At the PBE level, Zn<sub>4</sub>Se<sub>3</sub>Te in Cm (+3% uniaxial strain along [010], other dimensions held) shows a mean distance to the nearest neighbour of 2.518 Å, a shortest distance from Te to its first shell of neighbours of 2.650 Å and a longest distance from Te to its first shell of neighbours of 2.666 Å.

According to WC, Sn<sub>2</sub>GeSi in P-4m2 (-0.5% uniaxial strain along [110]) has a calculated band gap of 0.0 eV.

At the Stillinger-Weber (force field) level, Cd<sub>6</sub>S<sub>4</sub>SeTe in P3m1 shows a shear modulus (Hill average) of 33.97 GPa, a Young's modulus (Hill average) of 84.96 GPa, an elastic constant C11 of 103.4 GPa, an elastic constant C12 of 35.17 GPa, an elastic constant C13 of 31.21 GPa and an elastic constant C33 of 108.8 GPa.

At the LDA level, a 2D sheet of manganous sulfide (MnS) shows a work function of 4.9 eV.

According to PET-OMat-S (machine-learned potential), Hf<sub>3</sub>NbO<sub>8</sub> in Pm-3m (-1.5% biaxial strain in the (001) plane) has a volume of 11 Å³ per atom.

At the TPSS level, Hf2Ti3N5 in R-3m (+2% uniaxial strain along [0001]) shows a calculated band gap of 0.0 eV.

According to rSCAN, a 2D sheet of Mo<sub>2</sub>SSe<sub>3</sub> (+1.5% biaxial strain in its plane) has an electron effective mass of 0.46 electron masses.

According to MACE-MPA-0 (machine-learned potential), Ge2PbC3 in P3m1 (remark: doubtful: it relaxed to a cell whose proportions differ from the given one's by over 8%) has an elastic constant C44 of 27.00 GPa, a Poisson's ratio (Hill average) of 0.281, a longitudinal speed of sound in a polycrystal of 4.311 km/s, a transverse speed of sound in a polycrystal of 2.381 km/s and an elastic Debye temperature of 321.0 K.

According to r²SCAN, a 2D sheet of Sb<sub>4</sub>S<sub>3</sub>Se<sub>3</sub> (-1% biaxial strain in its plane) has a calculated smallest direct gap of 1.485 eV.

According to LDA, In<sub>2</sub>GaP<sub>3</sub> in Imm2 has a formation energy of -0.3 eV per atom.

At the PBE+U level, Gd<sub>3</sub>MnB<sub>7</sub> in Cmcm shows a formation energy of -0.5 eV per atom.

At the LDA level, Al<sub>2</sub>SeS in P3m1 shows a calculated smallest direct gap of 2.275 eV.

According to MACE-MPA-0 (machine-learned potential), FeVSi<sub>2</sub> in P2<sub>1</sub> has a lowest optical phonon at the zone centre (negative if imaginary) of 135.6 cm⁻¹.

At the PBE level, Bi<sub>4</sub>Ge in I4/mmm shows a formation energy of 0.2 eV per atom.

At the SevenNet-l3i5 (machine-learned potential) level, SrTi<sub>2</sub>SnO<sub>6</sub> in P4/mmm shows a volume of 12 Å³ per atom.

According to r2SCAN+rVV10, WReS<sub>2</sub>Se<sub>2</sub> in P-6m2 has a density of states within about 0.2 eV of the Fermi level of 0.439 states/eV per atom.

At the WC level, CsPbClBr<sub>2</sub> in P4/mmm shows a volume of 39 Å³ per atom.

According to PBE, Ba2SnTiO6 in P4/mmm (-3% biaxial strain in the (001) plane) has a volume of 13 Å³ per atom.

According to r²SCAN, La<sub>2</sub>NiTiS<sub>6</sub> in Fm-3m has a calculated band gap of 0.0 eV.

According to PBEsol, GdZnPO in R-3m has a magnetic moment of 1.8 μB per atom.

At the PBEsol level, BaCaMg<sub>4</sub>As<sub>4</sub> in P2/m shows a lattice constant a of 7.378 Å, a lattice constant b of 4.404 Å, a lattice constant c of 7.629 Å, a density of 3.847 g/cm³, a mean distance to the nearest neighbour of 2.755 Å and a β of the conventional cell of 90.27 °.

According to PBEsol, PbGe<sub>2</sub>Si<sub>3</sub>N<sub>8</sub> in Pm has a lowest optical phonon at the zone centre (negative if imaginary) of 50.55 cm⁻¹ and a mean electronic relative permittivity of 5.884.

According to PET-OMat-S (machine-learned potential), cubic RbPbI3 in Pm-3m has a volume of 52 Å³ per atom.

According to PBEsol, CsBiRe<sub>2</sub>O<sub>8</sub> in P-3m1 (+3% biaxial strain in the (0001) plane) has a density of states within about 0.4 eV of the Fermi level of 0.507 states/eV per atom, an energy relative to the unstrained cell of 5.322 meV/atom and a mean in-plane stress, positive in tension of 1.391 GPa.